Computed values

Formula, Case, Functional, Remark, Quadrupole coupling C_Q of ⁷¹Ga [MHz], Field-gradient asymmetry η
low-density a-InGaZnO₄ (ρ = 4.75 g/cm³), "Ga atom (neighbours O at 1.83, 1.85 and 1.86 Å; H at 1.69 Å; nearest metal In at 2.97 Å; 1.69 Å from the defect) at an O vacancy holding two H (charge +2; as one H on metal and a hydroxyl; the missing O was bonded to 2 In, 1 Ga and 1 Zn; nearest metals Ga at 1.9 Å, In at 2.2 Å, In at 2.6 Å, Zn at 2.6 Å and Zn at 3.5 Å)", r2SCAN meta-GGA, such values missed their lab check; a learned potential made the glass, 15.4, 0.21